Calculated properties

According to PBEsol on HSE06 geometries, Mg$_{\mathrm{Al}}$-Hf$_{\mathrm{Al}}$ in wurtzite AlN (charge -1, spin 1/2, about Cs symmetry, nucleus: Al with 4 N at 1.87 to 1.90 Å, 5.27 Å from the atom with the most spin) has a ²⁷Al nuclear quadrupole coupling constant (NQCC) of 2.04 MHz and a site spin magnetisation (Voronoi-cell integration) of 0.010 electrons.
At the DD-PBE0 on HSE06 geometries level, a Re$_{\mathrm{Al}}$ center in α-Al$_2$O$_3$ [R$\bar{3}$c] (charge +1, spin 3/2, about C3 symmetry, nucleus: Al with 6 O at 1.84 to 1.99 Å, 3.56 Å from the atom with the most spin, mean of 3 alike) shows a ²⁷Al nuclear quadrupole coupling constant (NQCC) of 2.84 MHz and a site spin magnetisation (Voronoi-cell integration) of 0.005 electrons.